{"compound": "AgGaTe2", "space_group": "P-4m2, #115", "method": "HSE06+SOC", "ratio of a-axis electrical conductivity to relaxation time at 300 K without doping [×10¹⁸ per Ω m s]": 0.0014, "ratio of a-axis electrical conductivity to relaxation time at 600 K without doping [×10¹⁸ per Ω m s]": 0.089, "ratio of a-axis electrical conductivity to relaxation time at 900 K without doping [×10¹⁸ per Ω m s]": 0.52, "c-axis electrical conductivity per relaxation time σ/τ of the undoped material at 300 K [×10¹⁸ per Ω m s]": 0.00084, "c-axis electrical conductivity per relaxation time σ/τ of the undoped material at 600 K [×10¹⁸ per Ω m s]": 0.064, "c-axis electrical conductivity per relaxation time σ/τ of the undoped material at 900 K [×10¹⁸ per Ω m s]": 0.40}
{"compound": "DyAgTe2", "space_group": "P-421m, #113", "method": "HSE", "ratio of a-axis electrical conductivity to relaxation time at 900 K without doping [×10¹⁸ per Ω m s]": 0.00067, "c-axis electrical conductivity per relaxation time σ/τ of the undoped material at 900 K [×10¹⁸ per Ω m s]": 0.0013}
{"compound": "AgAlGeSe4", "space_group": "I-4, #82", "method": "r²SCAN+SOC", "intrinsic σ/τ at 900 K [×10¹⁸ per Ω m s]": 0.00016}
{"compound": "BiScS3", "space_group": "P21/m, #11", "method": "r²SCAN+SOC", "remark": "The undoped crystal's own electrons and holes change the coefficient by 10 μV/K or more up to 10¹⁸ per cm³ at 900 K, and the second set's often at heavier doping and lower temperature too. Those values hang on the gap, and on giving electrons and holes the same relaxation time. r2SCAN usually makes a gap too narrow. HSE06 gives these bands a gap of 1.39 eV", "intrinsic σ/τ at 600 K [×10¹⁸ per Ω m s]": 0.00029, "intrinsic σ/τ at 900 K [×10¹⁸ per Ω m s]": 0.014}